[optB88-vdW] MnFe2Pt3 (P2/m) (remark: not the ground state): density of states within about 0.2 eV of the Fermi level = 0.757 states/eV per atom, spin polarisation near the Fermi level = -10.08 %, largest spin moment on one atom = 3.432 μB